DFT results

SrNiO2 (Cmcm) | r2SCAN+rVV10 | E_form: -2.1 eV atom⁻¹
orthorhombic Mg3CdS4 (Pmn21) | DFT (r2SCAN) | E_form: -1.4 eV atom⁻¹
monoclinic BaBO2Cl (P21) | optB86b-vdW | E_form: -2.8 eV atom⁻¹
monoclinic Li3TaS4 (P21/m), ISPIN = 1 | DFT (r2SCAN) | E_form: -1.3 eV atom⁻¹
orthorhombic BeSiF6 (Imm2) | r2SCAN0 | E_form: -3.4 eV atom⁻¹
triclinic PH3BrCl3 (P1), ISPIN = 1 | r2SCAN+D4 | E_form: -0.4 eV atom⁻¹
rhombohedral Cu2Al (R3m) | r2SCAN+D4 | E_form: -0.1 eV atom⁻¹ [experiment: Cu2Al (phase not stated): formation enthalpy -16.5 kcal/mol (298 K)]
monoclinic MnMoF5 (C2/c) | r2SCAN+U | E_form: -2.8 eV atom⁻¹
triclinic Hg2TaBr6 (P-1) | r2SCAN+rVV10 | E_form: -0.8 eV atom⁻¹
orthorhombic ThRe2C3 (Cmmm) | DFT (r2SCAN) | E_form: 0.2 eV atom⁻¹
monoclinic C2O2N2S2 (C2/c) | r2SCAN+D4 | E_form: -0.2 eV atom⁻¹
hexagonal Mn4RhSb4 (P63/mmc) | DFT (r2SCAN) | E_form: -0.2 eV atom⁻¹
tetragonal LiCu2AsSe4 (I-4) | DFT (r2SCAN) | E_form: -0.4 eV atom⁻¹
orthorhombic MnPtGe (Pnma), ISPIN = 1 | DFT (r2SCAN) | E_form: 0.1 eV atom⁻¹
monoclinic Cs2Co2O5 (C2/m) | r2SCAN+U | E_form: -1.1 eV atom⁻¹
GaTeI (R3m) | DFT (r2SCAN) | E_form: -0.5 eV atom⁻¹